Rb2KWO3F3 [Fmm2]
functional: r²SCAN
mean Bader charge (Rb): 0.90 e
mean Bader charge (K): 0.87 e
mean Bader charge (W): 3.12 e
mean Bader charge (O): -1.15 e
mean Bader charge (F): -0.79 e